Simulation summary

Crystal, Symmetry, System, Functional, Remark, Lattice thermal conductivity within one 100 nm grain (a) [W/(m K)], Lattice thermal conductivity within one 100 nm grain (b) [W/(m K)], Lattice thermal conductivity within one 100 nm grain (c) [W/(m K)]
Ca2CuF2O2, I4/mmm, at 600 K, r2SCAN, -, 3.8, 3.8, 2.5
AgCsF3, I4/mcm, at 300 K, r2SCAN, -, 1.1, 1.1, 2.3
SrB2S4, Cccm, at 600 K, r2SCAN, -, 7.9, 1.6, 1.4
GaO4ScZn, Imma, at 300 K, r2SCAN, -, 6.5, 7.1, 6.2
Al2S3, R-3c, at 600 K, r2SCAN, -, 4.0, 4.0, 5.1
AlGaO3, Pna2_1, at 300 K, r2SCAN, -, 2.8, 2.4, 2.1
Pt2S6Sn, C2/m, at 300 K, r²SCAN+rVV10, -, 1.4, 24, 12
FeO6RhSr3, R-3c, at 300 K, r²SCAN+U, -, 3.3, 3.3, 6.2
Br3Cl3Zr2, P-62m, at 300 K, r²SCAN+rVV10, -, 0.43, 0.43, 4.5
InS6Sc3, R3, at 600 K, r2SCAN, -, 1.2, 1.2, 1.4
InMg2N4Sb, Pmn2_1, at 300 K, r2SCAN, -, 22, 8.8, 14
CaGa2N2Sr, P4mm, at 600 K, r2SCAN, "metallic, and in good metals electrons carry most of the heat; the lattice part leaves out scattering by electrons, so may be too high", 1.2, 1.2, 0.77
Cl3CrRb, P-1, at 300 K, r²SCAN+U+rVV10, -, 0.92, 0.45, 0.46
Co2F2O3Se, Pnma, at 300 K, r²SCAN+U, -, 3.3, 4.6, 2.9
FO2V, Cc, at 600 K, r2SCAN, -, 2.4, 2.4, 4.0
NaNbSe2, P6_3/mmc, at 300 K, r2SCAN, -, 7.9, 7.9, 3.2
BaB4O7, Pmn21, at 600 K, r2SCAN, -, 4.6, 5.3, 5.2
kagome-staircase Mn3O8V2, -, at 300 K, r²SCAN+U, -, 3.0, 2.5, 3.0
orthorhombic F3Yb, -, at 600 K, r2SCAN, -, 2.4, 2.3, 1.6
AlFeMgO4, P4_122, at 300 K, r²SCAN+U, -, 8.6, 8.6, 9.5
Ca3GaP3, Cmce, at 300 K, r2SCAN, -, 1.7, 1.9, 1.9
monoclinic FeO4P, -, at 300 K, r²SCAN+U, -, 1.8, 1.8, 2.1
CaF4Zn, I4_1/a, at 300 K, r2SCAN, -, 2.2, 2.2, 1.6
NaBeAs, P63/mmc, at 300 K, r2SCAN, -, 9.9, 9.9, 2.0